Q: What does r2SCAN give for monoclinic Pd3PtAg2 (P2_1/m)?
A: The absorption of a small sphere in water (400 to 700 nm) is 19 μm²/μm³ and the absorption of a small sphere in water (700 to 1350 nm) is 4.0 μm²/μm³.

Task: estimate the r2SCAN result for Y3Ru2Ga4 (C2/m).
Answer: absorption of a small sphere in water (400 to 700 nm) 19 μm²/μm³ and absorption of a small sphere in water (700 to 1350 nm) 5.3 μm²/μm³

Q: What does r2SCAN give for Pd12PtBi3 (P4/mmm)?
A: The absorption of a small sphere in water (400 to 700 nm) is 13 μm²/μm³ and the absorption of a small sphere in water (700 to 1350 nm) is 3.6 μm²/μm³.

Q: What does r2SCAN give for trigonal Nb4Ga2CN (P-3m1)?
A: The absorption of a small sphere in water (400 to 700 nm) is 11 μm²/μm³ and the absorption of a small sphere in water (700 to 1350 nm) is 4.2 μm²/μm³.